- InGaZnO4 in the amorphous state, Zn atom (bonded to 5 O; 3.54 Å from the defect) at an O vacancy holding one H (charge -1; as H on metal; the missing O was bonded to 1 In and 3 Zn; nearest metals In at 1.4 Å, Zn at 2.2 Å, Zn at 2.4 Å, Zn at 3.0 Å and In at 3.2 Å): LAK on r²SCAN geometries (remark: such values missed their lab check; a learned potential made the glass; metals trap two of the electrons, and in HSE06 such forms are almost never as stable as charge +1; includes a lasting rearrangement of the glass; the sign means little, as η is near 1) quadrupole coupling C_Q of ⁶⁷Zn -8.1 MHz
- an O vacancy with added N near the interface of amorphous Al2O3 on amorphous InGaZn4O7, 6.4 Å into the amorphous InGaZn4O7 from interface 1: HISS (remark: one site in one model; shallow levels aren't counted; includes a wider rearrangement of the stack) stable charge with the Fermi level at the VBM of amorphous InGaZn4O7 3 e, stable charge with the Fermi level at the CBM of amorphous InGaZn4O7 -1 e
- Si(100) 2×1 with both atoms of every dimer bearing one H, etch step (*Si)2(*SiH)SiH + HF(g) → (*Si)(*SiH)SiHF + *SiH (HF breaking the Si-Si back bond), A = 1.18 nm² per surface cell: HSE06-D3(BJ)//r²SCAN+rVV10 (remark: not checked against measurements) adsorption energy before reaction (negative if bound) -0.19 eV, reaction energy (from the separated reactants to the product) -0.32 eV
- non-crystalline In–Ga–Zn oxide with [In]:[Ga]:[Zn] = 1:2:1, O atom (bonded to 2 In and 2 Ga at 1.87 to 2.48 Å), quenched, defect-free, sample ID 1: LAK on r²SCAN geometries (remark: such values missed their lab check; a learned potential made the glass) quadrupole coupling C_Q of ¹⁷O 2.54 MHz
- the reactant complex of the gas-phase oxidative addition Rh(C2H4)Cp + CH4 → RhH(C2H4)(CH3)Cp, singlet: PW6B95-D3(BJ)//ωB97X-D3(BJ) (remark: not checked against measurements) enthalpy at 298 K relative to the separated reactants -26.7 kJ/mol
- bare TiN(100) slab, reaction RuO4 → RuO3* + O* at a full inhibitor layer of butanethiol (bound by BuSH → C4H9S* + ½ H2; 5.6 per nm²), less one molecule per cell,, 1.78 nm² periodic slab, gas held at 10 Pa: transition-state theory on r²SCAN+rVV10 (remark: not checked against measurements; from a constrained structure, not a true saddle; its electronic state is in doubt; the adsorbed precursor is ionized, so this holds only at about one per cell; the inhibitors move aside, over an unknown barrier; the reference layer relaxed to a lower form; the top may be a constrained point on the way into the layer; with estimated vibrations) Arrhenius activation energy of the reaction from the adsorbed state (250 °C) 0.47 eV, log10 of the prefactor of the reaction from the adsorbed state in s⁻¹ (250 °C) 12.1, log10 of the rate constant of the reaction from the adsorbed state in s⁻¹ (250 °C) 7.6
- gas-phase formation of Mo(C2H5)F5 and Al(C2H5)2F from MoF6 and Al(C2H5)3 via ligand exchange: ωB97M-V//ωB97X-D3(BJ) (remark: not checked against measurements) activation enthalpy at 298 K (from separated reactants, singlet path) 5.6 kJ/mol
- SiHCl3 adsorbed on Ru(0001), with a quarter layer of O in hcp hollows (2×2), coverage 0.99 per nm², reacted: split into SiCl2 (on O and Ru), H (on Ru) and Cl (on Ru), 1 Si-H and 1 Si-Cl bonds opened: r²SCAN+rVV10 (remark: not checked against measurements) reactive adsorption energy from the gas (negative if exothermic) -2.98 eV